Simulation summary

With DFT-r2SCAN, we obtain for Fr2CuCl5 (P4/mmm) a volume of 34 Å³ per atom.